1. ordered Hf₀.₅Zr₀.₅O₂ (space group Pc), Y replacing Zr adjacent to a missing O atom (Y_Zr–v_O), at an O site coordinated by 1 Hf and 2 Zr (mean distance 2.11 Å), magnetic moment 1 μB in charge state 0 and 0 μB in charge state -1, metastable configuration in charge state -1: DFT (r2SCAN) (remark: the pair isn't bound at some charges; the host also self-traps holes; such barriers missed their lab check, and real ones can be far lower) classical capture barrier from the configuration-coordinate curves (hole capture at charge -1) 2.47 eV
2. amorphous gallium-zinc oxide (1:2 Ga:Zn), O atom (bonded to 1 Ga and 2 Zn at 1.83 to 1.93 Å), defect-free, melt-quenched sample 3: LAK on r2SCAN geometries (remark: such values missed their lab check; a learned potential made the glass) quadrupole coupling C_Q of ¹⁷O 4.04 MHz
3. polar orthorhombic (Pca21) Hf₀.₅Zr₀.₅O₂ with Pr on 6.25% of the cation sites and compensating vacancies on 1.56% of the O sites, relaxed lattice parameters and positions (zero stress), one Hf₁₅Zr₁₅Pr₂O₆₃ SQS, no configurational averaging: r2SCAN+rVV10 density 8.122 g/cm³, effective polar phonon frequency 297 cm-1
4. CuAu-type In₀.₅Ga₀.₅As, In-on-As antisite (In_As), ordered alloy, lowest-energy configuration for each charge state: DD-r2SCAN (remark: the spin is unsure; not checked against measurements) transition level above valence band (+1/0) 0.18 eV, pressure coefficient of the transition level's height above the valence band (+1/0) -28 meV/GPa, pressure coefficient of the transition level's depth below the conduction band (+1/0) 127 meV/GPa